DFT results

According to DFT-PBE, the Li-Pb compound Li$_{3}$Pb (space group Fm$\bar{3}$m, no. 225) has a minimum optical phonon frequency ω$_{min}$ at the Γ point (imaginary modes negative) of 193.6 cm^-1. According to rev-vdW-DF2, Cd$_{2}$SbI (space group R$\bar{3}$m, no. 166) (at the lattice parameters of Cd$_{2}$AsI) has a near-Fermi-level density of states (DOS, window half-width ≈ 0.2 eV) of 0.295 states/eV per atom and a mean Fermi velocity ⟨v$_{F}$⟩ of 7.728 10⁵ m/s. According to DFT-PBEsol, the Fe-Cu-Zn compound Fe$_{3}$CuZn$_{4}$ (space group Im$\bar{3}$m, no. 229) (remark: not the ground state) has a near-Fermi-level density of states (DOS, window half-width ≈ 0.4 eV) of 1.102 states/eV per atom and a largest single-site spin moment (m$_{max}$) of 2.157 μB. According to DFT-PBE, silver gold sulfide (AgAu$_{3}$S$_{2}$) (space group C2/m, no. 12) (at the lattice parameters of KAu$_{3}$S$_{2}$) has a mean NN distance of 2.432 Å and a ⟨d$_{NN}$⟩ (Ag site, 9-fold coordination) of 3.095 Å.